When Mg3BN3 (No. 123) (-0.75% biaxial strain parallel to (100)) is calculated with evGW@r²SCAN, the calculated smallest direct gap is 2.208 eV.
We ran DFT-HSE06 on YSrBaSbO6 (No. 82) and found that its ρ_calc is 6.098 g/cm3, its mean NN distance is 2.157 Å, its a-axis lattice constant is 5.869 Å, its unit cell dimension c is 8.404 Å and its mean Sb-site bond distance (CN = 6) is 1.988 Å.
When HfTiSn2S8 (P3m1) is calculated with r²SCAN+D3(BJ), the a-axis lattice constant is 3.593 Å, the unit cell dimension c is 23.45 Å, the ρ_calc is 4.562 g/cm3 and the mean NN distance is 2.523 Å.
When NiCo3Fe4 (No. 139) (at the lattice parameters of Fe4Co3Pt) is calculated with DFT-PBEsol, the mean NN distance is 2.471 Å and the mean Ni-site bond distance (CN = 12) is 2.573 Å.
When CdMgLi2Sb2 (No. 115) is calculated with DFT-PBEsol, the Debye characteristic temperature from elastic data is 270.1 K.
We ran rev-vdW-DF2 on CSe2 (P-3m1) and found that its density of states within about 0.2 eV of the Fermi energy is 0.618 states/eV per atom, its average electron speed at the Fermi level is 5.816 10⁵ m/s and its total-energy difference E − E_R-3c is 585.7 meV/atom.
We ran WC on TaPbNO2 (No. 99) (at the lattice parameters of CaTaNO2) (remark: doubtful) and found that its average electron effective mass is 0.51 m_e.
When Al3In4Sb4As3 (No. 44) is calculated with DFT-PBEsol, the atomic volume is 29 Å^3/atom.
We ran r²SCAN+D3(BJ) on VTiZrSe6 (No. 8) and found that its magnetic moment is 0.1 μB/atom.
When FeRuP2 (No. 11) (+1% biaxial strain parallel to (001)) is calculated with r²SCAN-L, the calculated electronic band gap is 0.0 eV.
When WC-type NbN (strained +1.5% in shear between [1-100] and [0001]) is calculated with DFT-r2SCAN, the mean NN distance is 2.214 Å, the min. N–1NN distance is 2.214 Å and the maximum distance from N to its first-shell neighbors is 2.247 Å.
When Mg3Ni2PdGa3 (P-6) (+2% uniaxial strain along [11-20]) is calculated with DFT-PBEsol, the atomic volume is 15 Å^3/atom.
When Sn2SrTe3 (No. 164) is calculated with DFT-r2SCAN, the atomic volume is 34 Å^3/atom.
We ran PET-OMat-S (machine-learned potential) on Ga5SiTe4 (No. 87) and found that its formation energy from the elements is -0.1 eV per atom.
We ran WC on PdCo3 (No. 187) (ISPIN = 1) and found that its density of states within about 0.2 eV of the Fermi energy is 3.091 states/eV per atom, its average electron speed at the Fermi level is 1.593 10⁵ m/s and its energy relative to the ferromagnetically initialized state is 296.0 meV per Co atom.
We ran TM on Mo8W2Nb (No. 12) (-1.6% biaxial strain parallel to (010)) and found that its calculated electronic band gap is 0.0 eV.
When In3Pt (No. 139) is calculated with HSE12, the lowest zone-center optical phonon frequency (negative if imaginary) is -37.95 cm^-1.
We ran rVV10 on C10H24Cu2N4O8 (No. 2) (external pressure of 8 GPa) (remark: not the ground state; doubtful: two programs disagree under rVV10) and found that its average electron effective mass is 2.84 m_e.
When Mo3Hg (Pm-3n) is calculated with DFT-HSE06, the atomic volume is 16 Å^3/atom.
We ran rVV10 on CdI2-type FeBr2 (No. 164) (uud spin arrangement) (remark: doubtful) and found that its density of states within about 0.4 eV of the Fermi energy is 0.955 states/eV per atom and its relative energy ΔE (FM start = 0) is 63.21 meV per Fe atom.
We ran MACE-MPA-0 (machine-learned potential) on ScRh2Ga (Cmcm) (remark: without LO-TO splitting) and found that its maximum zone-center phonon frequency (no LO-TO splitting) is 224 cm^-1.
We ran DFT-PBEsol on Al3Co2 (No. 164) (+1% biaxial strain parallel to (11-20)) and found that its atomic volume is 13 Å^3/atom.
We ran DFT-r2SCAN on Li2Ti3NbO8 (P4332) and found that its atomic volume is 11 Å^3/atom.
We ran HISS on Mg2CoZn3 (R-3m) (+2.4% shear strain between [11-20] and [1-100]) and found that its calculated electronic band gap is 0.0 eV.
When Cu8CoTi7 (No. 25) is calculated with DFT-r2SCAN, the calculated electronic band gap is 0.0 eV.
When C5FeO5 (C2/c) (at 0.5 GPa) is calculated with HSE06+D3, the maximum distance from C to its first-shell neighbors is 1.146 Å and the volumetric strain is -4.920 %.
When In4GaAs2Sb3 (No. 119) (uniaxial strain ∥ [100]: +3%) is calculated with vdW-DF2, the atomic volume is 36 Å^3/atom.
When ScTi2In3 (Cmmm) (on the lattice of ScZr2In3) is calculated with MGGAC, the calculated electronic band gap is 0.0 eV.
We ran DFT-r2SCAN on ZnPb2CdO4 (No. 44) (external pressure of 7.5 GPa) and found that its calculated smallest direct gap is 1.506 eV.
When Rh3Ru4 (No. 139) is calculated with v2-sregTM, the density of states within about 0.2 eV of the Fermi energy is 1.089 states/eV per atom.
When GaZn2AlNi3 (No. 12) (-1.6% biaxial strain parallel to (010)) is calculated with DFT-r2SCAN, the calculated electronic band gap is 0.0 eV.
When Ni2Pd (No. 164) is calculated with DFT-PBEsol, the ρ_calc is 10.32 g/cm3, the mean NN distance is 2.475 Å, the a-axis lattice constant is 2.597 Å, the unit cell dimension c is 6.162 Å and the mean Pd-site bond distance (CN = 12) is 2.603 Å.